Simulation summary

[GAM] WV₂ZrN₂ [I-4m2, #119] (remark: doubtful: it includes the strain energy of another functional's geometry): formation enthalpy = -0.32 eV per atom
[mBEEF] TaAsSe [P4/nmm]: formation enthalpy = -0.13 eV per atom